Calculated properties

When a C atom (bonded to 3 H and C) of intact adsorbed BuNH2 on a-Al₂O₃ with OH coverage of 7.2 nm⁻² (adsorbed at an areal density of 0.90/nm²) is calculated with r2SCAN ΔSCF on r2SCAN+rVV10 geometries (remark: not checked against measurements; one small patch, and a learned potential made the glass; the surface is metastable, as it has a lower form), the core-level C 1s binding-energy shift (relative to C bonded to 3 H and C in gaseous BuNH2) is -0.39 eV, the initial-state part of the C 1s shift (relative to C bonded to 3 H and C in gaseous BuNH2) is 0.50 eV and the final-state (screening) part of the C 1s shift (relative to C bonded to 3 H and C in gaseous BuNH2) is -0.89 eV.
We ran rev-vdW-DF2 on cod/Ru(0001) (1.02 nm² cell, cod: 1,5-cyclooctadiene) (remark: not checked against measurements) and found that its E_ads per adsorbate at 1.0 nm⁻² (average, negative = bound) is -2.36 eV, its E_ads per adsorbate at 2.0 nm⁻² (average, negative = bound) is -1.89 eV, its E_ads per adsorbate at 2.9 nm⁻² (average, negative = bound) is -1.69 eV and its E_ads per adsorbate at 3.9 nm⁻² (average, negative = bound) is -1.11 eV.
When the dissociation step HCp(ad) → Cp(ad) + H(ad) on the Hf/N termination of HfN(100) is calculated with rev-vdW-DF2 (remark: the program warned about an electronic state), the C-H bond length in the transition state (breaking bond) is 1.68 Å, the magnitude of the imaginary frequency at the transition state in the rigid-slab approximation is 865 1/cm, the net Bader charge of the adsorbate at the transition state is -1.18 e and the ΔE_ZPE‡ for the forward reaction is -0.14 eV.
When Al-terminated θ-CuAl2(100) with a flat, clean surface (as-cut d12 = 1.09 Å, second layer (Al), 115 Å² surface cell) is calculated with r2SCAN + Boltzmann transport (remark: this method missed its lab check on pure metals; the bare face reconstructs in this cell), the diffuse scattering fraction 1 - p (0 for specular scattering) is 0.468, the surface-scattering contribution to the resistivity–thickness product per surface, thick-film limit, averaged over current directions is 6.82 μΩ cm nm, the resistivity size-effect coefficient per surface, Δρ × t, thick-film limit, transport along [001] is 5.54 μΩ cm nm, the resistivity size-effect coefficient per surface, Δρ × t, thick-film limit, transport along [010] is 8.10 μΩ cm nm, the pre-relaxation diffuseness 1 - p of electron scattering (0 if perfectly specular) is 0.364 and the (ρ_film − ρ0)·t/2 for a thick film with two identical, totally diffuse surfaces is 14.59 μΩ cm nm.